At the HSE06 hybrid DFT level, Ba$_{2}$TiPdO$_{6}$ (Fm$\bar{3}$m) shows a calculated band gap of 1.98 eV.
According to mTASK, zircon lutetium orthovanadate (-1% [110] uniaxial strain) has a calculated band gap of 4.08 eV. When unstrained LuVO4 (I41/amd) is measured, the band gap is 3.8 eV (single crystal).
At the OFR2 level, Cs$_{2}$TaOBrF$_{4}$ (I4mm) shows a calculated band gap of 4.03 eV.
According to LC-ωPBE, Ga$_{3}$Al$_{4}$P$_{7}$ (I$\bar{4}$m2) (keeping the Ga$_{3}$Al$_{4}$As$_{7}$ lattice) has a calculated band gap of 6.67 eV.
According to RS-DDH, ordered Cd$_{0.75}$Hg$_{0.25}$Se (P3m1) (keeping the Cd$_{3}$HgS$_{4}$ lattice) has a calculated band gap of 1.24 eV.
At the HSE06 hybrid DFT level, CdGaAsS (R3m) (+2% isotropic strain within the (0001) plane) shows a calculated band gap of 1.27 eV.
According to HSEsol, Tl$_{3}$TeBr (C2/m) (-3% isotropic strain within the (100) plane) has a calculated band gap of 0.82 eV.
According to GGA-PBEsol, TaVC (P31m) has a calculated band gap of 0.00 eV.